DFT results

Calculations on the clean RuAl(110) surface with an adsorbed Ru_4 cluster (lowest-energy 3D or upright configuration) with PBEsol yield a min. d(Ru–Ru), intracluster of 2.27 Å, a shortest bond length to surface Ru of 2.38 Å, a Bader net charge on the supported cluster (positive = electron-deficient) of -1.27 e, a net Hirshfeld spin moment of the cluster of 0.0 μ_B and a cluster–substrate binding energy excluding the relaxation of the detached cluster (positive = bound) of 11.62 eV.
Calculations on a 2-atom Ru cluster on chlorinated monoclinic HfO2(-111), with 2.3 terminal Cl and 6.9 bridging Cl per nm² (energetically lowest form found, including reactive binding to the surface) with r2SCAN+rVV10 (remark: may include a change of the surface itself; it reacts with the surface, and a lower structure may well be missing) yield a min. d(Ru–Ru), intracluster of 2.39 Å, a shortest bond length to surface Cl of 2.26 Å, a Bader net charge on the supported cluster (positive = electron-deficient) of 0.41 e, a net Hirshfeld spin moment of the cluster of 1.8 μ_B and a cluster–substrate binding energy excluding the relaxation of the detached cluster (positive = bound) of 4.86 eV.
Calculations on Ru_2/1T-PtSe₂ (monolayer) (most stable isomer lying flat on the surface) with r2SCAN+rVV10 (remark: its magnetic state differs between methods) yield a min. d(Ru–Ru), intracluster of 3.10 Å, a shortest bond length to surface Se of 2.32 Å, a Bader net charge on the supported cluster (positive = electron-deficient) of 0.53 e, a net Hirshfeld spin moment of the cluster of 3.4 μ_B and a cluster–substrate binding energy excluding the relaxation of the detached cluster (positive = bound) of 4.98 eV.
With r2SCAN+rVV10, we obtain for Ru_2 on clean α-MoO₃(010) (most stable isomer lying flat on the surface) a min. d(Ru–Ru), intracluster of 2.25 Å, a shortest bond length to surface O of 1.95 Å, a Bader net charge on the supported cluster (positive = electron-deficient) of 1.39 e, a net Hirshfeld spin moment of the cluster of 0.0 μ_B and a cluster–substrate binding energy excluding the relaxation of the detached cluster (positive = bound) of 5.88 eV.
With r2SCAN+rVV10, we obtain for the Ru_5 cluster on α-Al₂O₃(0001) hydroxylated with 15.3 bridging OH per nm² (most stable isomer lying flat on the surface) (remark: the flat form isn't level) a min. d(Ru–Ru), intracluster of 2.25 Å, a shortest bond length to surface O of 2.28 Å, a Bader net charge on the supported cluster (positive = electron-deficient) of 0.08 e, a net Hirshfeld spin moment of the cluster of 0.3 μ_B and a cluster–substrate binding energy excluding the relaxation of the detached cluster (positive = bound) of 2.64 eV.
With r2SCAN+rVV10, we obtain for Ru_3 on bare wz-ZnO(101̄0) (lowest-energy 3D or upright configuration) a min. d(Ru–Ru), intracluster of 2.29 Å, a shortest bond length to surface O of 2.08 Å, a Bader net charge on the supported cluster (positive = electron-deficient) of 0.39 e, a net Hirshfeld spin moment of the cluster of 5.9 μ_B and a cluster–substrate binding energy excluding the relaxation of the detached cluster (positive = bound) of 4.13 eV.
Calculations on Ru_2 on θ-TaN(0001) terminated by 1 ML NH at the next N sites (most stable isomer lying flat on the surface) with PBEsol (remark: an idealized termination; the flat form isn't level) yield a min. d(Ru–Ru), intracluster of 2.17 Å, a shortest bond length to surface N of 1.93 Å, a Bader net charge on the supported cluster (positive = electron-deficient) of 0.52 e, a net Hirshfeld spin moment of the cluster of 0.0 μ_B and a cluster–substrate binding energy excluding the relaxation of the detached cluster (positive = bound) of 2.94 eV.
With r2SCAN+rVV10, we obtain for the Ru5 cluster on a (101)-oriented α-cristobalite SiO₂ substrate with NH₂ at an areal density of 4.9 nm⁻² (lowest-energy 3D or upright configuration) (remark: may include a change of the surface itself; the surface is metastable, as it has a lower form) a min. d(Ru–Ru), intracluster of 2.25 Å, a shortest bond length to surface N of 2.24 Å, a Bader net charge on the supported cluster (positive = electron-deficient) of -0.13 e, a net Hirshfeld spin moment of the cluster of 2.0 μ_B and a cluster–substrate binding energy excluding the relaxation of the detached cluster (positive = bound) of 3.20 eV.
Calculations on a 3-atom Ru cluster on bare NiSi(010), in the setting Pnma, whose b is the shortest axis (lowest form found, including any reaction with the surface) with r2SCAN+rVV10 (remark: may include a change of the surface itself; it reacts with the surface, and a lower structure may well be missing; the thin slab distorts; the surface is metastable, as it has a lower form) yield a min. d(Ru–Ru), intracluster of 2.87 Å, a shortest bond length to surface Si of 2.28 Å, a Bader net charge on the supported cluster (positive = electron-deficient) of -2.27 e, a net Hirshfeld spin moment of the cluster of 0.0 μ_B and a cluster–substrate binding energy excluding the relaxation of the detached cluster (positive = bound) of 18.10 eV.
With r2SCAN+rVV10, we obtain for adsorbed Ru cluster of size n = 5 on Mo(110) (lowest-energy 3D or upright configuration) a min. d(Ru–Ru), intracluster of 2.46 Å, a shortest bond length to surface Mo of 2.44 Å, a Bader net charge on the supported cluster (positive = electron-deficient) of -1.56 e, a net Hirshfeld spin moment of the cluster of 1.0 μ_B and a cluster–substrate binding energy excluding the relaxation of the detached cluster (positive = bound) of 16.06 eV.
With PBEsol, we obtain for a 4-atom Ru cluster on Ti(0001) (lowest flat-lying form) (remark: the program warned about an electronic state; the slab's magnetism may be an artefact) a min. d(Ru–Ru), intracluster of 2.87 Å, a shortest bond length to surface Ti of 2.28 Å, a net Hirshfeld spin moment of the cluster of 0.0 μ_B and a cluster–substrate binding energy excluding the relaxation of the detached cluster (positive = bound) of 25.64 eV.
With r2SCAN+rVV10, we obtain for a 2-atom Ru cluster on monolayer 1T-SnS2 (lowest flat-lying form) (remark: its magnetic state differs between methods) a min. d(Ru–Ru), intracluster of 2.46 Å, a shortest bond length to surface S of 2.27 Å, a Bader net charge on the supported cluster (positive = electron-deficient) of 0.88 e, a net Hirshfeld spin moment of the cluster of 3.3 μ_B and a cluster–substrate binding energy excluding the relaxation of the detached cluster (positive = bound) of 4.33 eV.
With r2SCAN+rVV10, we obtain for adsorbed Ru cluster of size n = 4 on Ir(111) (most stable isomer lying flat on the surface) a min. d(Ru–Ru), intracluster of 2.37 Å, a shortest bond length to surface Ir of 2.47 Å, a Bader net charge on the supported cluster (positive = electron-deficient) of 0.70 e, a net Hirshfeld spin moment of the cluster of 0.0 μ_B and a cluster–substrate binding energy excluding the relaxation of the detached cluster (positive = bound) of 11.87 eV.
With r2SCAN+rVV10, we obtain for adsorbed Ru cluster of size n = 6 on W(110) (lowest-energy 3D or upright configuration) a min. d(Ru–Ru), intracluster of 2.47 Å, a shortest bond length to surface W of 2.39 Å, a Bader net charge on the supported cluster (positive = electron-deficient) of -2.16 e, a net Hirshfeld spin moment of the cluster of 2.5 μ_B and a cluster–substrate binding energy excluding the relaxation of the detached cluster (positive = bound) of 21.98 eV.
With RPBE, we obtain for a 5-atom Ru cluster on Co(0001) (lowest heaped or upright form) a min. d(Ru–Ru), intracluster of 2.40 Å, a shortest bond length to surface Co of 2.43 Å, a Bader net charge on the supported cluster (positive = electron-deficient) of -0.13 e, a net Hirshfeld spin moment of the cluster of 0.2 μ_B and a cluster–substrate binding energy excluding the relaxation of the detached cluster (positive = bound) of 8.77 eV.
With r2SCAN+rVV10, we obtain for a 6-atom Ru cluster on Ru(0001) (lowest heaped or upright form) a min. d(Ru–Ru), intracluster of 2.37 Å, a shortest bond length to surface Ru of 2.45 Å, a Bader net charge on the supported cluster (positive = electron-deficient) of 0.03 e, a net Hirshfeld spin moment of the cluster of 0.7 μ_B and a cluster–substrate binding energy excluding the relaxation of the detached cluster (positive = bound) of 16.40 eV.
Calculations on Ru_3/1T-HfS₂ (monolayer) (most stable isomer lying flat on the surface) with r2SCAN+rVV10 yield a min. d(Ru–Ru), intracluster of 3.09 Å, a shortest bond length to surface S of 2.23 Å, a Bader net charge on the supported cluster (positive = electron-deficient) of 0.04 e, a net Hirshfeld spin moment of the cluster of 1.5 μ_B and a cluster–substrate binding energy excluding the relaxation of the detached cluster (positive = bound) of 11.33 eV.
Calculations on Ru_6 cluster on TiN(111) with NH at 100% of the next-layer N sites (lowest-energy 3D or upright configuration) with r2SCAN+rVV10 (remark: an idealized termination) yield a min. d(Ru–Ru), intracluster of 2.28 Å, a shortest bond length to surface N of 1.99 Å, a Bader net charge on the supported cluster (positive = electron-deficient) of 0.48 e, a net Hirshfeld spin moment of the cluster of 6.2 μ_B and a cluster–substrate binding energy excluding the relaxation of the detached cluster (positive = bound) of 5.42 eV.
Calculations on a 2-atom ruthenium cluster supported on β-Si₃N₄(101̄0) bearing 4.5 NH₂ and 4.5 NH per square nanometre (most stable isomer lying flat on the surface) with r2SCAN+rVV10 (remark: a lower flat form between the capping groups may have been missed) yield a min. d(Ru–Ru), intracluster of 2.16 Å, a shortest bond length to surface N of 2.13 Å, a Bader net charge on the supported cluster (positive = electron-deficient) of -0.13 e, a net Hirshfeld spin moment of the cluster of 3.9 μ_B and a cluster–substrate binding energy excluding the relaxation of the detached cluster (positive = bound) of 2.35 eV.
With PBEsol, we obtain for a 3-atom Ru cluster on clean beta-phase Mo₂N(001) (lowest-energy 3D or upright configuration) (remark: the heaped form may be barely stable, or a saddle) a min. d(Ru–Ru), intracluster of 2.29 Å, a shortest bond length to surface N of 1.98 Å, a Bader net charge on the supported cluster (positive = electron-deficient) of -0.59 e, a net Hirshfeld spin moment of the cluster of 1.5 μ_B and a cluster–substrate binding energy excluding the relaxation of the detached cluster (positive = bound) of 8.36 eV.
With r2SCAN+rVV10, we obtain for a 4-atom Ru cluster on a free monolayer of MoS2, with one top S in 16 missing (lowest heaped or upright form) a min. d(Ru–Ru), intracluster of 2.33 Å, a shortest bond length to surface S of 2.30 Å, a Bader net charge on the supported cluster (positive = electron-deficient) of 0.46 e, a net Hirshfeld spin moment of the cluster of 3.7 μ_B and a cluster–substrate binding energy excluding the relaxation of the detached cluster (positive = bound) of 7.61 eV.
With r2SCAN+rVV10, we obtain for Ru_6 cluster supported on a MoSe₂ monolayer (lowest-energy 3D or upright configuration) (remark: the program warned about an electronic state; its magnetic state differs between methods) a min. d(Ru–Ru), intracluster of 2.47 Å, a shortest bond length to surface Se of 2.32 Å, a Bader net charge on the supported cluster (positive = electron-deficient) of 0.52 e, a net Hirshfeld spin moment of the cluster of 9.3 μ_B and a cluster–substrate binding energy excluding the relaxation of the detached cluster (positive = bound) of 5.28 eV.
With r2SCAN+rVV10, we obtain for Ru_4 cluster supported on a WSe₂ monolayer (lowest-energy 3D or upright configuration) a min. d(Ru–Ru), intracluster of 2.41 Å, a shortest bond length to surface Se of 2.32 Å, a Bader net charge on the supported cluster (positive = electron-deficient) of 0.36 e, a net Hirshfeld spin moment of the cluster of 1.6 μ_B and a cluster–substrate binding energy excluding the relaxation of the detached cluster (positive = bound) of 3.59 eV.
With r2SCAN+rVV10, we obtain for adsorbed Ru cluster of size n = 6 on Cu(111) (lowest-energy 3D or upright configuration) (remark: its magnetic state differs between methods) a min. d(Ru–Ru), intracluster of 2.42 Å, a shortest bond length to surface Cu of 2.47 Å, a Bader net charge on the supported cluster (positive = electron-deficient) of 0.11 e, a net Hirshfeld spin moment of the cluster of 11.4 μ_B and a cluster–substrate binding energy excluding the relaxation of the detached cluster (positive = bound) of 11.36 eV.